- single copper adatom on tungsten (110) subjected to 3% in-plane biaxial compression: r2SCAN+rVV10 nearest-neighbour distance to W at the preferred adsorption site 2.50 Å, vertical distance above the outermost atom of the clean surface, at the minimum-energy site 1.95 Å, q_Bader at the most stable adsorption site -0.18 e, adatom local spin magnetic moment, magnitude, by Hirshfeld analysis at the energetically most favorable site 0.00 μ_B